La2Pd4Ge3As (P4mm) by DFT-r2SCAN -> ΔE$_{f}$ -0.9 eV/atom
Al2 Mo1 O10 Se2 (Pnma) by DFT-r2SCAN -> magnitude of e²qQ/h at the Mo site 5.21 MHz, highest Mo NQR frequency 1.45 MHz
C$_{9}$H$_{11}$ClFNPd (P-1) by r²SCAN+rVV10 -> magnitude of e²qQ/h at the Cl site 20.2 MHz, highest Cl NQR frequency 11.5 MHz, electric field gradient V$_{zz}$ at F 27.2 ×10²¹ V/m², η$_{Q}$(F) 0.16
lanthanum dimolybdate (La$_{2}$Mo$_{2}$O$_{9}$) (P1) by DFT-r2SCAN -> CBM effective mass 24.00 m_e
Sr6YRh(BO3)6 (R-3) by DFT-r2SCAN -> non-SOC r2SCAN band gap 2.80 eV
La1 Mg1 Si1 (P4/nmm) by DFT-r2SCAN -> n(La 5d) per atom summed over filled states 2.3, band center ε_5d − E$_{F}$ of occupied La states -2.11 eV, n(La 4f) per atom summed over filled states 0.1, band center ε_4f − E$_{F}$ of occupied La states -1.73 eV, n(Si 3p) per atom summed over filled states 3.6, band center ε_3p − E$_{F}$ of occupied Si states -2.51 eV
Ni6 Pt1 (C2/m) by DFT-r2SCAN -> Fermi-level DOS projected onto Ni 3d orbitals (per eV per Ni atom) 1.25, Fermi-level DOS projected onto Pt 5d orbitals (per eV per Pt atom) 0.45
W6PCl17 (C2) by r²SCAN+U+rVV10 -> bulk modulus K 17 GPa